Simulation summary

We ran r2SCAN+rVV10 on the (001) surface of PbInF7 (P-1) and found that its electron affinity E_ea calculated with a semilocal XC functional is 7.97 eV and its semilocal IP is 10.51 eV. When the (0001) surface plane of rhombohedral SbI3 (R-3) is calculated with r2SCAN+rVV10, the electron affinity E_ea calculated with a semilocal XC functional is 3.94 eV and the semilocal IP is 6.23 eV. In the lab, the (110) surface of AlSb (F-43m) shows an electron affinity of 3.65 eV (single crystal, (110) face, photoelectric threshold minus gap) and an ionisation energy of 5.15 eV (single crystal, (110) face, photoelectric threshold). When the (110) surface plane of AlSb is calculated with r2SCAN+rVV10, the electron affinity E_ea calculated with a semilocal XC functional is 3.63 eV and the semilocal IP is 5.02 eV. When the (110) surface plane of zinc blende BeS (F-43m) is calculated with DFT-r2SCAN, the electron affinity E_ea calculated with a semilocal XC functional is 3.13 eV and the semilocal IP is 6.70 eV. We ran r2SCAN+rVV10 on the (100) surface of CuAlSiSe4 (I-4) and found that its electron affinity E_ea calculated with a semilocal XC functional is 3.90 eV and its semilocal IP is 6.23 eV. We ran r2SCAN+rVV10 on the (110) surface plane of TiSi2O6 (C2/c) and found that its electron affinity E_ea calculated with a semilocal XC functional is 4.04 eV and its semilocal IP is 7.92 eV. We ran r2SCAN+rVV10 on the (11-20) surface plane of Ga2Mg3S6 (R3) and found that its electron affinity E_ea calculated with a semilocal XC functional is 3.79 eV and its semilocal IP is 6.36 eV. When the (010) surface plane of BiTlO2 (P2/c) is calculated with r2SCAN+rVV10, the electron affinity E_ea calculated with a semilocal XC functional is 3.24 eV and the semilocal IP is 4.49 eV. When the (001) surface plane of TiCu4S4 (I-42m) is calculated with r2SCAN+rVV10, the electron affinity E_ea calculated with a semilocal XC functional is 4.63 eV and the semilocal IP is 6.22 eV. We ran r2SCAN+rVV10 on the (100) surface plane of AlGaZnSe4 (I-4) and found that its electron affinity E_ea calculated with a semilocal XC functional is 4.61 eV and its semilocal IP is 6.89 eV.